the reaction Rh(hfac)(CO)2* → Rh(hfac)(CO)* + CO* on Rh(111) precovered with 23.5 B per nm², 1.57 nm² cell, hfac: hexafluoroacetylacetonate; rev-vdW-DF2 (remark: the layer has a lower arrangement that the search missed; the barrier may be too high, as the path starts above the reactants' lowest state; the surface itself rearranges; the search may have missed a lower arrangement of the layer); breaking Rh-C bond distance at the TS: 2.56 Å; transition-state imaginary-mode wavenumber with immobile slab atoms, sign dropped: 148 1/cm; transition-state net Bader charge of the adsorbate: -2.21 e; ZPE correction to the forward barrier: -0.01 eV